Simulation summary

Formula  System  Method  Mean bond length at Hf sites [Å]
Hf0.5Zr0.5O2 (T phase, P42/nmc symmetry)  on a (011) polar-phase template at 0% epitaxial strain, in its own energetically favored orientation, one Hf16Zr16O64 quasirandom configuration  r²SCAN+rVV10  2.134